Calculated properties

monoclinic intermetallic AuNi3Sn3(010) [Cm, #8] (10.0 Å thick) was studied in r²SCAN, where its electron work function equals 4.59 eV. Within GGA-PBEsol, tetragonal intermetallic AuSn(110) [P4/mmm, #123] (9.7 Å thick) is found to have an electron work function of 4.40 eV. Within GGA-PBEsol, hexagonal intermetallic Sc3IrGa5(10-10) [P-62m, #189] (11.4 Å thick) is found to have an electron work function of 3.67 eV. hexagonal titanium manganese silicide Ti2Mn3Si(10-10) [P6_3/mmc, #194] (4.1 Å thick) was studied in PBEsol+SOC, where its electron work function equals 4.13 eV. rhombohedral intermetallic BaPdAg2In4(10-10) [R-3m, #166] (4.0 Å thick) was studied in HSEsol, where its electron work function equals 3.80 eV. Within HSE12s, cubic rubidium lanthanum osmium oxide Rb2LaOsO6(110) [Fm-3m, #225] (6.0 Å thick) is found to have an electron work function of 3.81 eV. trigonal strontium lanthanum zinc silicide SrLaZn2Si2(11-20) [P-3m1, #164] (4.2 Å thick) was studied in r²SCAN+D4, where its electron work function equals 3.08 eV. cubic intermetallic BaSrMgIn(110) [F-43m, #216] (8.8 Å thick) was studied in r²SCAN+D3(BJ), where its electron work function equals 2.88 eV. Within r²SCAN, L12 Pt3Mn(311) [Pm-3m, #221] (7.0 Å thick) is found to have an electron work function of 5.00 eV. Within LDA, the (100) surface of HfPdCuSi2 [I-4m2] (5.6 Å film) is found to have an electron work function of 4.66 eV. tetragonal vanadium ruthenium germanide VRu4Ge3(100) [I4/mmm, #139] (6.3 Å thick) was studied in HSE, where its electron work function equals 4.73 eV. The (100) surface of YPt2Si [Pnma] (7.3 Å film) was studied in BLYP, where its electron work function equals 4.18 eV. Within r²SCAN+SOC, monoclinic intermetallic Ca3PdCu(010) [P2_1/m, #11] (6.3 Å thick) is found to have an electron work function of 2.69 eV. Within HSE12s, rhombohedral scandium sulfide Sc4S(10-11) [R-3m, #166] (11.7 Å thick) is found to have an electron work function of 2.75 eV. hexagonal intermetallic VCo3Ni3(0001) [P6_3/m, #176] (10.0 Å thick) was studied in r²SCAN (remark: doubtful), where its electron work function equals 4.88 eV. Within r²SCAN+rVV10, tetragonal intermetallic Ti4MoCo3(110) [P4/mmm, #123] (8.5 Å thick) is found to have an electron work function of 4.34 eV. Within r²SCAN, arsenopyrite-type iridium pernitride(001) (4.6 Å thick) is found to have an electron work function of 4.23 eV. The (101) surface of CaLa4N4 [I4/m] (8.9 Å film) was studied in r²SCAN, where its electron work function equals 2.52 eV. Within r²SCAN, orthorhombic titanium aluminide(010) [Pmma, #51] (13.5 Å thick) is found to have an electron work function of 4.02 eV. A sheet of Zr2NbTe6 [C2/m] (1 layer) was studied in rVV10, where its electron work function equals 4.83 eV. Within HSE, tetragonal intermetallic Ta2NbMo5(100) [I4/mmm, #139] (6.7 Å thick) is found to have an electron work function of 4.72 eV. Within GGA-PBEsol, hexagonal intermetallic LuPtSn(10-10) [P-62m, #189] (6.4 Å thick) is found to have an electron work function of 3.65 eV. Within GGA-PBEsol, tetragonal intermetallic MoNi2(001) [I4/mmm, #139] (5.4 Å thick) is found to have an electron work function of 4.19 eV. Within r²SCAN, rhombohedral intermetallic Nb3V3Pt2(10-10) [R32, #155] (10.1 Å thick) is found to have an electron work function of 4.10 eV.